Simulation summary

Au1 Ca2 Zn2 (space group Immm, #71); PBEsol; volume 21.8 Å³/atom
Ta4CrFe3 (space group P4/mmm); MACE-MPA-0 (machine-learned potential); volume 14.4 Å³/atom